Calculated properties

Within DFT-r2SCAN, Ti₄CoBi₂ in I4/mcm, No. 140 (remark: the magnetic order is undecided) is found to have a net spin moment of 0.00 μB/atom. Within DFT-r2SCAN, HgIn(CO₃)₂ in R-3, No. 148 is found to have a net spin moment of 0.00 μB/atom. Within DFT-r2SCAN, OsPtAl₂ in P4/mmm, No. 123 is found to have a net spin moment of 0.00 μB/atom. Al(SO₄)F in Pna2₁, No. 33 was studied in DFT-HSE06, where its net spin moment equals 0.00 μB/atom. K₄Hg₃O₄ in P4/mmm, No. 123 was studied in r²SCAN+rVV10, where its net spin moment equals 0.00 μB/atom. Within DFT-r2SCAN, BaAgP in P-6m2 is found to have a net spin moment of 0.00 μB/atom. Within r²SCAN+rVV10, Ni₅V₂O₁₀F₂ in P-1, No. 2 is found to have a net spin moment of 0.00 μB/atom. Lu₇Pt₃ in P6₃mc, No. 186 was studied in DFT-r2SCAN, where its net spin moment equals 0.17 μB/atom.